Calculated properties

CuV$_2$O$_6$ (#2) / Boltzmann equation in the hybrid HSE06 (remark: without scattering by spins) / ratio of the lattice thermal conductivity in HSE06 at 300 K in the best direction to that in the worst: 2.48 / lattice thermal conductivity in HSE06 at 300 K in the worst direction: 2.33 W/(m K) / mean lattice thermal conductivity at 300 K by the Boltzmann equation in HSE06: 4.12 W/(m K)
YMoO$_3$ (#62) / Boltzmann equation in the hybrid HSE06 (remark: without scattering by spins) / ratio of the lattice thermal conductivity in HSE06 at 300 K in the best direction to that in the worst: 1.5 / lattice thermal conductivity in HSE06 at 300 K in the worst direction: 2.08 W/(m K) / mean lattice thermal conductivity at 300 K by the Boltzmann equation in HSE06: 2.46 W/(m K)
Y$_3$GaTe$_2$ (#71) / Boltzmann equation in the hybrid HSE06 (remark: without scattering by electrons; metallic, and in good metals electrons carry most of the heat; the lattice part leaves out scattering by electrons, so may be too high) / ratio of the lattice thermal conductivity in HSE06 at 300 K in the best direction to that in the worst: 1.29 / lattice thermal conductivity in HSE06 at 300 K in the worst direction: 11.94 W/(m K) / mean lattice thermal conductivity at 300 K by the Boltzmann equation in HSE06: 13.28 W/(m K)
Ge$_2$Te$_3$ (#162) / Boltzmann equation in the hybrid HSE06+D3 (remark: without scattering by electrons) / ratio of the lattice thermal conductivity in HSE06 at 300 K in the best direction to that in the worst: 1.38 / lattice thermal conductivity in HSE06 at 300 K in the worst direction: 1.54 W/(m K) / mean lattice thermal conductivity at 300 K by the Boltzmann equation in HSE06: 1.93 W/(m K)